With r²SCAN, we obtain for the (110) surface of PdTi7Si16O48 [P1] a surface energy of 0.73 J/m2.
Calculations on the (210) surface of AgSbSiO5 [Pnna] with r²SCAN (remark: may be polar) yield a surface energy of 1.14 J/m2.
With r²SCAN, we obtain for BaO4Tm2 (130) [Cmcm] a surface energy of 0.82 J/m2.
Calculations on Ir3LaNi2 (0001) [P6/mmm] (spin-unpolarized) with PBEsol yield a surface energy of 2.54 J/m2.
With r2SCAN+rVV10, we obtain for ordered In0.5Al0.5As (210) [Pna21] a surface energy of 0.75 J/m2.
Calculations on Be2GeN4Si (110) [I-4] with r²SCAN yield a surface energy of 2.50 J/m2.
Calculations on the (110) surface of RbPaO3 [Pm-3m] with r²SCAN yield a surface energy of 1.04 J/m2.
Calculations on Be11NiSe12 (100) [Fdd2] with r²SCAN yield a surface energy of 0.43 J/m2.